{"compound": "InGaZnO4 in a low-density amorphous state at 5.24 g/cm³", "system": "O atom (bonded to 2 In and 1 Ga; 2.98 Å from the defect) at interstitial H (charge -1; as H on metal; nearest metals Zn at 1.8 Å, In at 1.9 Å, In at 2.8 Å, Ga at 2.8 Å and In at 3.1 Å)", "method": "HSE06 on r²SCAN geometries", "remark": "such values missed their lab check; a learned potential made the glass; usually not the lowest form at this charge", "electric quadrupole coupling constant C_Q of the O-17 nucleus [MHz]": 4.87}